Calculated properties

Compound  System  Functional  Remark  Initial-state In 1s binding-energy shift (relative to its element's mean in the defect-free film) [eV]  Initial-state In 1s binding-energy shift (relative to the same atom without the defect) [eV]
non-crystalline In-Ga oxide of metal composition In:Ga = 2:1  In atom (bonded to 5 O; 3.11 Å from the defect) at interstitial H (charge -1; as a hydroxyl; nearest metals In at 2.8 Å, In at 2.9 Å, Ga at 2.9 Å, In at 3.0 Å and In at 3.1 Å)  r2SCAN meta-GGA  not checked against measurements; a learned potential made the glass; metals trap two of the electrons, and in HSE06 such forms are almost never as stable as charge +1; includes a lasting rearrangement of the glass; without the cell's charged background, about 0.2 eV higher per unit of positive charge; with the core hole its sign may differ  -0.04  -0.01
amorphous In-Zn oxide (In:Zn = 2:1)  In atom (with a share of the trapped electrons; neighbours O at 2.08, 2.41, 2.41 and 2.45 Å; nearest metal In at 3.04 Å; 1.54 Å from the defect) at an O vacancy with one H 2.7 Å away (charge -1; as H on metal; the missing O was bonded to 3 In and 1 Zn; the metals nearest to the vacant site are In at 1.5 Å, In at 2.1 Å, Zn at 2.2 Å, In at 2.4 Å and In at 3.7 Å)  r2SCAN meta-GGA  not checked against measurements; a learned potential made the glass; it may ionize in a larger cell; metals trap two of the electrons, and in HSE06 such forms are almost never as stable as charge +1; without the cell's charged background, about 0.2 eV higher per unit of positive charge; with the core hole its sign may differ  0.36  0.26